Calculated properties

PBEsol on HSE06 geometries gives the C vacancy in 4H-SiC (4H polytype, charge +1, spin 1/2, on the quasi-cubic site of C, about Cs symmetry, nucleus: C with 4 Si at 1.85 to 1.90 Å, 1.85 Å from the atom with the most spin, mean of 2 alike) a ¹³C isotropic hyperfine parameter a_iso of 20.4 MHz, a ¹³C anisotropic hyperfine parameter b (A∥ = a + 2b) of 3.07 MHz and a site spin magnetisation (Voronoi-cell integration) of 0.034 electrons.